Relaxed structures from a DFT study of In on Ga's site at the P core of the perfect 60° dislocation in GaP (F-43m)

They can include metastable forms and reference structures, such as a clean host or a free molecule. Learned potentials proposed many of the starting structures, and made any amorphous part.

The defect in the dipole's cell (Ga287InP288, charge +2), relaxed in r2SCAN:
576
Lattice="18.2202 -18.9769 -0.8794 21.7806 18.9769 0.4988 0 0 15.4207" pbc="T T T"
P 23.837 -0.406 -0.202
P 22.111 -3.552 0.021
Ga 17.614 -2.756 0.008
Ga 24.33 -2.747 0.023
Ga 22.277 -5.919 0.14
P 15.461 -3.595 0.089
P 19.868 -16.206 0.171
Ga 15.508 -15.421 0.231
Ga 22.151 -15.409 0.17
P 22.3 -13.034 0.213
Ga 17.864 -12.243 0.238
P 17.903 -9.881 0.243
P 24.617 -9.859 0.229
Ga 20.116 -9.077 0.207
P 20.059 -6.71 0.155
P 26.876 -6.633 0.208
Ga 15.629 -5.95 0.207
P 29.165 -3.284 0.187
P 15.655 -13.063 0.287
Ga 24.563 -12.251 0.252
Ga 13.523 -9.131 0.34
Ga 26.871 -9.051 0.276
P 13.466 -6.799 0.338
Ga 29.132 -5.744 0.268
P 11.324 -9.899 0.45
Ga 11.217 -2.991 0.396
P 10.742 -0.725 0.376
Ga 31.627 -2.63 0.469
Ga 9.107 -6.169 0.566
P 38.93 -0.418 0.606
P 6.882 -6.796 0.67
P 9.117 -3.883 0.683
P 32.257 -0.312 0.696
Ga 34.57 0.42 0.653
Ga 4.982 -2.747 0.823
P 35.069 2.752 0.789
Ga 33.118 6.761 0.901
P 5.54 -0.421 1.023
Ga 1.219 0.422 0.964
Ga 30.906 3.805 0.953
P 30.894 6.102 1.006
Ga 7.858 0.342 1.14
P 8.49 2.659 1.132
P 28.748 2.998 1.109
Ga 28.663 9.865 1.105
P 10.879 5.799 1.245
Ga 26.495 6.799 1.189
P 26.458 9.124 1.203
Ga 10.91 3.354 1.286
P 24.332 5.949 1.308
Ga 13.128 6.681 1.309
P 13.133 9.101 1.251
P 19.875 9.085 1.333
Ga 15.392 9.889 1.314
Ga 22.091 9.887 1.301
P 22.149 12.249 1.325
P 15.456 12.279 1.313
Ga 17.73 13.041 1.346
Ga 24.362 13.064 1.28
Ga 24.457 3.6 1.371
P 17.694 5.925 1.378
Ga 19.913 6.72 1.365
P 17.933 15.408 1.399
P 24.54 15.424 1.354
Ga 20.223 16.217 1.394
P 15.62 2.741 1.454
P 22.306 2.756 1.468
Ga 17.838 3.558 1.467
P 13.868 -0.494 1.61
P 20.506 -0.412 1.716
P 27.152 -0.334 1.719
Ga 16.02 0.388 1.655
Ga 22.681 0.411 1.688
Ga 20.938 -2.758 1.921
P 18.749 -3.561 1.955
P 25.566 -3.501 1.994
Ga 14.356 -2.808 2.009
Ga 27.825 -2.648 2.044
Ga 29.072 0.867 1.965
P 16.549 -16.232 2.144
Ga 18.79 -15.402 2.107
Ga 21.187 -12.236 2.14
P 21.237 -9.864 2.136
Ga 23.473 -9.071 2.143
P 16.739 -6.734 2.134
P 23.439 -6.691 2.084
Ga 18.929 -5.923 2.075
Ga 25.677 -5.883 2.111
P 18.951 -13.037 2.156
Ga 14.601 -12.254 2.226
P 14.618 -9.914 2.249
P 27.994 -9.903 2.22
Ga 16.806 -9.091 2.174
P 30.266 -6.606 2.224
Ga 12.379 -6.077 2.295
P 12.284 -3.759 2.288
Ga 10.228 -9.193 2.408
Ga 32.559 -5.879 2.356
P 32.721 -3.493 2.401
P 10.208 -6.889 2.46
Ga 35.073 -2.751 2.453
Ga 37.882 0.402 2.544
Ga 5.84 -5.98 2.619
Ga 8.151 -2.986 2.636
P 35.592 -0.418 2.565
P 5.939 -3.637 2.716
Ga 31.368 0.687 2.663
Ga 34.105 3.631 2.733
P 31.902 2.958 2.848
P 34.179 5.957 2.803
P 2.204 -0.397 2.911
Ga 4.476 0.428 2.928
P 8.791 -0.725 3.042
P 5.004 2.762 2.988
Ga 7.344 3.502 3.043
Ga 29.801 6.82 2.958
P 29.771 9.129 3.008
Ga 27.647 3.751 3.059
P 7.458 5.892 3.066
P 27.605 6.062 3.099
Ga 9.742 6.645 3.149
Ga 25.375 9.904 3.146
Ga 23.225 6.736 3.239
P 16.516 9.085 3.25
P 23.181 9.091 3.221
Ga 12.006 9.938 3.158
P 25.411 12.247 3.19
P 12.161 2.617 3.254
P 25.565 2.803 3.303
Ga 14.402 3.509 3.338
P 14.297 5.896 3.258
P 21.032 5.924 3.297
Ga 16.54 6.705 3.292
Ga 18.758 9.871 3.26
P 18.823 12.241 3.272
Ga 21.062 13.042 3.26
P 21.259 15.406 3.32
Ga 23.5 16.239 3.292
Ga 12.613 0.256 3.43
P 18.99 2.755 3.418
Ga 21.181 3.564 3.382
P 17.164 -0.418 3.634
Ga 19.349 0.403 3.612
Ga 25.972 0.48 3.601
P 23.837 -0.409 3.653
P 22.108 -3.552 3.878
Ga 17.622 -2.759 3.867
Ga 24.328 -2.749 3.879
P 19.848 -16.202 4.033
Ga 22.124 -15.391 4.031
P 20.056 -6.712 4.011
Ga 22.274 -5.919 3.995
P 15.473 -3.598 3.95
P 29.166 -3.286 4.04
Ga 15.51 -15.421 4.086
P 15.651 -13.061 4.146
P 22.291 -13.023 4.071
Ga 24.557 -12.252 4.098
Ga 17.863 -12.246 4.092
P 17.9 -9.882 4.099
P 24.614 -9.861 4.08
Ga 20.114 -9.08 4.062
Ga 26.87 -9.058 4.125
P 26.875 -6.637 4.06
Ga 15.637 -5.955 4.066
Ga 29.131 -5.747 4.121
Ga 13.536 -9.163 4.195
P 13.489 -6.839 4.191
Ga 11.193 -2.974 4.208
P 10.67 -0.703 4.21
P 11.341 -9.942 4.299
Ga 31.629 -2.631 4.323
Ga 9.102 -6.182 4.404
P 6.877 -6.808 4.519
P 9.104 -3.889 4.505
P 38.895 -0.419 4.474
P 32.261 -0.312 4.549
Ga 34.576 0.422 4.506
P 35.069 2.756 4.645
Ga 4.961 -2.76 4.655
Ga 1.163 0.431 4.841
Ga 30.905 3.796 4.806
Ga 33.125 6.729 4.754
P 5.483 -0.431 4.863
Ga 7.794 0.313 4.857
P 30.895 6.09 4.86
P 8.461 2.628 4.979
P 28.748 2.99 4.963
Ga 26.493 6.792 5.043
Ga 28.662 9.853 4.957
Ga 10.88 3.324 5.123
P 10.87 5.777 5.101
P 13.128 9.09 5.106
P 26.455 9.117 5.057
Ga 24.353 13.057 5.13
Ga 24.457 3.596 5.225
P 17.684 5.915 5.232
P 24.33 5.945 5.162
Ga 13.119 6.667 5.162
Ga 19.905 6.712 5.22
P 19.867 9.078 5.187
Ga 15.386 9.881 5.169
Ga 22.083 9.881 5.155
P 22.139 12.243 5.178
P 15.45 12.272 5.169
Ga 17.722 13.036 5.203
P 24.521 15.417 5.203
P 15.602 2.729 5.307
P 22.306 2.753 5.321
Ga 17.826 3.546 5.321
P 17.92 15.404 5.259
Ga 20.203 16.215 5.259
P 13.79 -0.507 5.509
Ga 15.973 0.374 5.522
Ga 22.683 0.408 5.542
P 20.508 -0.415 5.571
P 27.153 -0.338 5.573
P 18.746 -3.564 5.819
P 25.567 -3.503 5.848
Ga 20.937 -2.762 5.781
Ga 29.074 0.86 5.818
P 23.439 -6.691 5.936
Ga 18.929 -5.926 5.935
Ga 14.365 -2.811 5.864
Ga 27.826 -2.65 5.897
P 16.544 -16.231 6.005
Ga 18.784 -15.399 5.972
P 18.948 -13.035 6.015
Ga 21.184 -12.232 6
P 21.236 -9.862 5.993
Ga 16.804 -9.092 6.035
Ga 23.472 -9.069 5.994
P 16.737 -6.735 5.998
Ga 25.678 -5.884 5.963
Ga 14.599 -12.252 6.091
P 14.614 -9.911 6.123
P 27.992 -9.903 6.072
P 30.264 -6.607 6.078
Ga 12.386 -6.12 6.125
P 12.304 -3.802 6.066
Ga 10.234 -9.239 6.243
Ga 32.557 -5.88 6.211
P 10.219 -6.943 6.274
P 32.717 -3.494 6.258
Ga 35.067 -2.751 6.314
Ga 8.09 -3.074 6.443
P 35.582 -0.417 6.427
Ga 37.867 0.404 6.415
Ga 5.822 -6.013 6.465
Ga 31.37 0.686 6.518
P 5.886 -3.671 6.555
Ga 34.105 3.631 6.595
P 31.901 2.958 6.706
P 34.177 5.959 6.672
P 8.585 -0.774 6.819
P 2.19 -0.394 6.767
Ga 4.455 0.439 6.773
P 4.988 2.769 6.839
Ga 29.798 6.807 6.81
Ga 7.322 3.51 6.876
Ga 27.647 3.745 6.913
P 7.452 5.897 6.912
P 29.769 9.113 6.859
P 27.602 6.054 6.952
Ga 9.737 6.646 6.995
Ga 12.005 9.937 7.011
Ga 25.367 9.89 6.998
P 25.394 12.232 7.041
P 12.131 2.616 7.13
P 14.289 5.887 7.114
Ga 16.537 6.698 7.147
Ga 23.222 6.73 7.093
P 16.513 9.08 7.105
P 23.174 9.083 7.074
Ga 18.756 9.868 7.116
P 18.822 12.239 7.128
Ga 21.062 13.041 7.116
Ga 23.5 16.239 7.147
P 25.564 2.799 7.158
Ga 14.402 3.5 7.199
Ga 21.182 3.561 7.234
P 21.03 5.92 7.15
P 21.258 15.405 7.177
P 18.991 2.752 7.269
Ga 12.63 0.299 7.397
P 17.162 -0.42 7.482
P 23.839 -0.411 7.506
Ga 19.349 0.401 7.462
Ga 25.973 0.478 7.455
P 22.112 -3.556 7.734
Ga 17.611 -2.761 7.729
Ga 24.331 -2.751 7.734
P 15.453 -3.595 7.817
P 10.527 -0.908 7.847
P 19.853 -16.202 7.894
Ga 15.508 -15.422 7.947
Ga 22.13 -15.394 7.898
P 22.293 -13.024 7.929
Ga 24.555 -12.241 7.948
P 24.614 -9.853 7.931
Ga 20.116 -9.08 7.919
P 20.06 -6.713 7.868
P 26.876 -6.634 7.914
Ga 15.626 -5.953 7.926
Ga 22.277 -5.922 7.851
P 29.165 -3.285 7.896
P 15.653 -13.063 8.005
Ga 17.863 -12.245 7.951
P 17.902 -9.882 7.957
Ga 26.87 -9.052 7.977
Ga 29.132 -5.745 7.975
Ga 11.199 -3.18 7.987
Ga 13.522 -9.138 8.064
P 13.464 -6.804 8.07
P 11.326 -9.913 8.176
Ga 9.104 -6.318 8.22
P 9.105 -4.048 8.242
Ga 31.627 -2.63 8.18
P 38.902 -0.417 8.335
P 6.863 -6.842 8.362
P 32.256 -0.312 8.408
Ga 34.569 0.422 8.368
Ga 4.964 -2.766 8.506
P 35.067 2.754 8.505
Ga 33.12 6.75 8.622
P 5.452 -0.417 8.712
Ga 1.176 0.43 8.711
Ga 7.691 0.393 8.688
Ga 30.906 3.801 8.664
P 30.894 6.096 8.719
P 8.442 2.667 8.824
P 28.748 2.995 8.821
Ga 28.65 9.825 8.809
Ga 26.489 6.781 8.898
P 26.445 9.103 8.909
Ga 10.894 3.37 9.004
P 10.868 5.803 8.957
P 24.326 5.94 9.017
Ga 13.127 6.678 9.02
P 13.13 9.097 8.96
P 19.872 9.081 9.042
Ga 15.39 9.886 9.024
Ga 22.088 9.883 9.01
P 22.144 12.246 9.034
P 15.452 12.276 9.024
Ga 24.357 13.058 8.986
Ga 24.456 3.593 9.08
P 17.691 5.921 9.086
Ga 19.912 6.716 9.074
Ga 17.726 13.039 9.059
P 17.924 15.407 9.116
P 24.525 15.42 9.06
Ga 20.21 16.216 9.119
P 15.618 2.74 9.162
P 22.305 2.751 9.176
Ga 17.841 3.554 9.174
P 13.802 -0.485 9.378
P 20.513 -0.417 9.42
P 27.153 -0.336 9.429
Ga 15.995 0.388 9.367
Ga 22.686 0.407 9.394
Ga 20.939 -2.762 9.634
P 18.748 -3.565 9.67
P 25.568 -3.503 9.704
Ga 14.326 -2.813 9.724
Ga 29.072 0.865 9.677
Ga 18.787 -15.398 9.831
P 21.239 -9.862 9.85
P 16.738 -6.736 9.849
P 23.441 -6.693 9.794
Ga 18.93 -5.927 9.788
Ga 25.68 -5.884 9.819
Ga 27.826 -2.649 9.753
P 9.368 -0.913 9.768
P 16.546 -16.23 9.862
P 18.952 -13.035 9.872
Ga 14.598 -12.25 9.945
Ga 21.187 -12.232 9.858
P 27.995 -9.884 9.927
Ga 16.805 -9.092 9.889
Ga 23.476 -9.072 9.853
P 30.267 -6.599 9.933
P 14.614 -9.909 9.974
Ga 12.355 -6.054 10.01
P 12.225 -3.714 9.995
Ga 10.223 -9.187 10.131
Ga 32.561 -5.875 10.067
P 32.72 -3.49 10.114
P 10.188 -6.875 10.178
Ga 8.25 -3.081 10.151
Ga 35.071 -2.749 10.17
Ga 5.859 -5.975 10.308
P 35.585 -0.416 10.284
Ga 37.873 0.404 10.274
P 6 -3.622 10.368
Ga 31.367 0.688 10.377
Ga 34.103 3.634 10.451
P 34.177 5.962 10.529
P 2.22 -0.393 10.632
P 31.9 2.959 10.563
Ga 4.501 0.43 10.667
P 5.009 2.77 10.706
Ga 7.333 3.553 10.733
Ga 29.801 6.82 10.671
P 29.767 9.13 10.722
Ga 27.647 3.752 10.771
P 7.456 5.93 10.765
P 27.605 6.063 10.81
Ga 9.745 6.674 10.858
Ga 23.228 6.739 10.949
P 23.186 9.095 10.929
Ga 12.011 9.949 10.866
Ga 25.381 9.907 10.853
P 25.425 12.254 10.89
P 12.183 2.686 10.983
P 25.566 2.803 11.014
P 14.31 5.92 10.97
P 21.036 5.927 11.006
Ga 16.554 6.718 11.002
P 16.524 9.096 10.96
Ga 18.765 9.877 10.971
P 18.83 12.246 10.983
Ga 21.07 13.046 10.973
P 21.271 15.409 11.035
Ga 23.516 16.241 11.011
P 18.996 2.758 11.126
Ga 14.438 3.541 11.052
Ga 21.187 3.567 11.09
Ga 12.653 0.362 11.245
P 17.178 -0.415 11.325
Ga 19.361 0.406 11.309
Ga 25.974 0.481 11.311
P 23.84 -0.409 11.361
P 22.112 -3.554 11.588
Ga 17.611 -2.759 11.574
Ga 24.331 -2.749 11.589
P 10.529 -0.662 11.575
P 19.86 -16.201 11.749
P 20.06 -6.713 11.722
Ga 22.278 -5.922 11.706
P 15.455 -3.597 11.656
Ga 15.507 -15.419 11.801
Ga 22.139 -15.392 11.755
P 22.297 -13.023 11.786
Ga 17.864 -12.244 11.806
Ga 24.562 -12.247 11.817
P 17.903 -9.881 11.811
P 24.617 -9.856 11.793
Ga 20.117 -9.079 11.775
Ga 26.872 -9.049 11.838
P 26.877 -6.631 11.772
Ga 15.628 -5.954 11.775
Ga 29.133 -5.743 11.832
P 29.165 -3.283 11.752
P 15.653 -13.061 11.858
Ga 13.524 -9.135 11.911
P 13.465 -6.801 11.913
P 11.329 -9.911 12.032
Ga 11.146 -2.948 11.957
Ga 31.627 -2.629 12.035
Ga 9.082 -6.105 12.113
P 6.874 -6.78 12.23
P 9.039 -3.782 12.201
P 38.914 -0.416 12.191
Ga 34.569 0.423 12.222
Ga 5.044 -2.769 12.34
P 32.256 -0.311 12.263
P 35.067 2.756 12.359
P 5.674 -0.468 12.487
Ga 30.905 3.803 12.52
Ga 33.119 6.753 12.475
Ga 1.192 0.428 12.566
In 8.25 0.363 12.64
P 30.894 6.099 12.575
P 8.579 2.854 12.666
P 28.747 2.998 12.677
Ga 28.665 9.875 12.668
P 10.906 5.87 12.815
Ga 26.497 6.803 12.754
P 13.144 9.125 12.816
P 26.461 9.13 12.767
Ga 24.376 13.062 12.837
Ga 10.971 3.464 12.863
Ga 24.46 3.602 12.936
P 17.697 5.93 12.943
P 24.335 5.952 12.872
Ga 13.154 6.717 12.878
Ga 19.917 6.723 12.93
P 19.878 9.088 12.898
Ga 15.402 9.901 12.88
Ga 22.095 9.889 12.865
P 15.46 12.287 12.88
P 22.158 12.251 12.887
Ga 17.732 13.045 12.915
P 24.582 15.42 12.899
P 15.626 2.754 13.019
P 22.309 2.758 13.032
Ga 17.847 3.563 13.033
P 17.931 15.411 12.971
Ga 20.217 16.218 12.973
P 13.859 -0.476 13.179
Ga 16.024 0.403 13.211
Ga 22.687 0.412 13.249
P 20.514 -0.412 13.274
P 27.152 -0.334 13.286
P 18.746 -3.562 13.52
Ga 20.937 -2.759 13.486
Ga 29.071 0.867 13.533
P 23.441 -6.692 13.65
Ga 18.929 -5.924 13.641
P 25.568 -3.501 13.56
Ga 14.345 -2.805 13.566
Ga 27.826 -2.648 13.609
P 16.548 -16.231 13.713
Ga 18.788 -15.397 13.681
P 18.953 -13.034 13.725
Ga 21.189 -12.232 13.713
P 21.239 -9.862 13.705
Ga 16.806 -9.09 13.742
Ga 23.477 -9.071 13.711
P 16.738 -6.734 13.701
Ga 25.679 -5.883 13.676
Ga 14.598 -12.247 13.797
P 14.614 -9.905 13.824
P 27.997 -9.883 13.788
P 30.267 -6.597 13.79
Ga 12.365 -6.045 13.847
P 12.254 -3.713 13.837
Ga 32.561 -5.874 13.923
Ga 10.219 -9.157 13.966
P 10.188 -6.841 14.01
P 32.72 -3.49 13.969
Ga 35.071 -2.749 14.023
P 35.586 -0.417 14.136
Ga 37.873 0.404 14.123
Ga 5.842 -5.973 14.191
Ga 8.14 -2.981 14.247
Ga 31.367 0.688 14.231
P 5.933 -3.627 14.287
Ga 34.103 3.635 14.305
P 31.901 2.96 14.417
P 34.177 5.963 14.381
P 2.294 -0.399 14.451
Ga 4.62 0.404 14.451
P 5.045 2.758 14.537
Ga 29.801 6.831 14.523
Ga 7.371 3.528 14.621
Ga 27.648 3.757 14.626
P 7.468 5.915 14.634
P 29.769 9.142 14.574
P 27.606 6.069 14.664
Ga 9.751 6.674 14.724
Ga 25.378 9.908 14.712
Ga 12.012 9.951 14.726
P 8.831 -0.761 14.774
P 12.177 2.647 14.825
P 14.309 5.912 14.826
Ga 23.229 6.74 14.805
P 16.524 9.095 14.815
P 23.185 9.094 14.786
Ga 18.767 9.878 14.826
P 18.835 12.248 14.837
P 25.415 12.252 14.756
Ga 21.078 13.048 14.824
Ga 23.55 16.241 14.844
P 25.566 2.807 14.87
Ga 14.421 3.525 14.912
Ga 21.187 3.569 14.946
P 21.036 5.928 14.862
Ga 16.55 6.715 14.859
P 21.293 15.412 14.879
Ga 12.651 0.288 15.017
P 18.997 2.76 14.983
P 17.182 -0.412 15.182
Ga 19.362 0.407 15.167
Ga 25.972 0.484 15.167
